reaction Rh(C2H4)2(Cp)* + H* → Rh(C2H4)2* + CpH* on Rh(211) precovered with 11.2 H per nm², simulation cell of 1.78 nm² in the surface plane | optB88-vdW//rev-vdW-DF2 (remark: the same calculation in rev-vdW-DF2 missed its lab check on clean surfaces' barriers; an adsorbate's ring lies on the surface, and has nearly left its metal; an adsorbed state may be short-lived; only an estimate, as no saddle converged) | ΔE‡ from the separately adsorbed reactants: 0.64 eV
the reaction Mo(CH2CHCHCH2)3* + O* → Mo(CH2CHCHCH2)2(CH2CHCCH2)* + OH* on Mo(110) precovered with 9.1 O per nm², 1.75 nm² cell | r2SCAN+rVV10//rev-vdW-DF2 (remark: the same calculation in rev-vdW-DF2 missed its lab check on clean surfaces' barriers) | ΔE‡ from the separately adsorbed reactants: 1.61 eV
elementary step cyclo[CCCH2CH2CCCHCH]* + O* -> cyclo[CCCH2CHCCCHCH]* + OH* on the Ir(100) surface | optB88-vdW//rev-vdW-DF2 (remark: the same calculation in rev-vdW-DF2 missed its lab check) | ΔE‡ from the separately adsorbed reactants: 1.21 eV